Calculated properties

| Crystal | Symmetry | System | Functional | Remark | Result |
|---|---|---|---|---|---|
| Ce$_{2}$O$_{2}$Te | P$\bar{3}$m1 | - | MACE-MPA-0 (machine-learned potential) | without LO-TO splitting | highest zone-center phonon 329 cm⁻¹ |
| GaAlNP | P3m1 | - | DFT (r2SCAN) | - | volume 15.5 Å³ per atom |
| lead silicide (Pb$_{2}$Si$_{3}$) | C2/m | - | DFT (r2SCAN) | - | density of states within about 0.2 eV of the Fermi level 0.067 states/eV per atom |
| Zn2AlPN4 | I-4 | - | PET-OMAD-S (machine-learned potential) | - | lowest optical phonon at the zone centre (negative if imaginary) 166.1 cm⁻¹ |
| cesium sodium cadmium selenide (CsNaCdSe$_{2}$) | I$\bar{4}$m2 | - | PET-OMAD-S (machine-learned potential) | - | shear modulus (Hill average) 11.98 GPa; Young's modulus (Hill average) 30.16 GPa; elastic constant C11 45.61 GPa; elastic constant C12 12.41 GPa; elastic constant C13 10.99 GPa; elastic constant C33 30.85 GPa |
| rubidium sodium indium iodide (Rb$_{2}$NaInI$_{4}$) | P2/m | - | PET-MAD-S 1.6 (machine-learned potential) | - | bulk modulus 13 GPa |
| magnesium lead selenide (Mg$_{2}$PbSe$_{4}$) | I$\bar{4}$2m | - | hybrid DFT (HSE06) | - | elastic constant C13 21.51 GPa; elastic constant C33 36.71 GPa; elastic constant C44 19.28 GPa; Poisson's ratio (Hill average) 0.282; longitudinal speed of sound in a polycrystal 2.918 km/s; transverse speed of sound in a polycrystal 1.608 km/s |
| scandium zinc nitride (Sc$_{3}$ZnN) | P6$_{3}$/m | - | DFT (r2SCAN) | - | density of states within about 0.2 eV of the Fermi level 0.335 states/eV per atom |
| 2-MnP$_{4}$ | - | (010) biaxial strain, ε = +1% | hybrid DFT (HSE06) | - | longest distance from P to its first shell of neighbours 2.335 Å; strain normal to the (010) plane -0.276 % |
| Fe3GaN | Pm-3m | - | MS0 | - | volume 10.0 Å³ per atom |
| titanium selenide (Ti$_{3}$Se) | Cmcm | same cell size and shape as Ti$_{3}$S | DFT (r2SCAN) | - | density of states within about 0.2 eV of the Fermi level 0.640 states/eV per atom |
| lithium calcium lead bromide (Li$_{2}$CaPbBr$_{6}$) | R3 | - | LC-ωPBE+SOC | - | calculated smallest direct gap 8.741 eV; shear modulus (Hill average) 10.04 GPa; Young's modulus (Hill average) 26.12 GPa; elastic constant C11 37.33 GPa; elastic constant C12 18.96 GPa; elastic constant C13 14.06 GPa |
| Sc2HfPt3 | Immm | - | SevenNet-l3i5 (machine-learned potential) | - | bulk modulus 149 GPa |
| Sc$_{2}$CF$_{2}$ | P$\bar{3}$m1 | - | MS2 | - | calculated smallest direct gap 1.647 eV |
| lanthanum gold selenide (LaAuSe$_{2}$) | C2/m | (001) biaxial strain, ε = -3% | DFT (r2SCAN) | - | static dielectric constant 13.9 |
| NaAgS | P4/nmm | - | DFT (PBEsol) | without LO-TO splitting | highest zone-center phonon 251 cm⁻¹ |